[DFT-PBE] TaC in P63mc, #186: DOS near EF (about ±0.4 eV) = 0.422 states/eV per atom
[DFT (LDA)] CoNiSi4 in R-3m: DOS near EF (about ±0.4 eV) = 0.207 states/eV per atom
[DFT-PBEsol] Pd in Cmcm (remark: doubtful): DOS near EF (about ±0.4 eV) = 1.720 states/eV per atom
[r²SCAN+D3(BJ)] NbSnS3Se in Cm, Sb substituting for S (site 5 of 6), 1 in 18: DOS near EF (about ±0.4 eV) = 0.268 states/eV per atom
[DFT-r2SCAN] ZrTiSi4 in F222, Ta substituting for Zr, 1 in 6: DOS near EF (about ±0.4 eV) = 0.318 states/eV per atom
[r²SCAN+rVV10] NbW2Mo in P2/m, #10, substitutional Hf impurity at the Nb site (Hf(Nb)), under +1% of biaxial strain in the (001) plane (on the ordered crystal's own axes), 25% Hf: DOS near EF (about ±0.4 eV) = 0.460 states/eV per atom
[DFT-r2SCAN] PdPtCd4Zn2 in Pmm2, #25: DOS near EF (about ±0.4 eV) = 0.333 states/eV per atom
[DFT-PBEsol] CuAl2-type CrSb2 in I4/mcm, (101) surface, 4.2 Å film: DOS near EF (about ±0.4 eV) = 0.596 states/eV per atom, spin polarisation near the Fermi level = 29.69 %, largest local spin magnetic moment μ_spin = 3.527 Bohr magnetons